DFT results

compound & symmetry & functional & alloy formation enthalpy from the P21/c parent compounds HfO$_{2}$ and ZrO$_{2}$ [meV/atom] \\
\hline
HfZr$_{3}$O$_{8}$ & P1, no. 1 & BEEF-vdW & 0.683 \\